Calculations on the B interstitial in 4H-SiC (4H, q = +2, point group C3v) with RPBE at r2SCAN's lattice yield a ⟨d(B–C)⟩ over 3 C neighbors of the defect B of 1.673 Å.
Calculations on an Al–B defect pair (Al(C)–B(C)) in cubic diamond (C) (trigonal C_3v center, charge q = 0) with RPBE at r2SCAN's lattice yield a ⟨d(B–C)⟩ over 3 C neighbors of the defect B of 1.522 Å.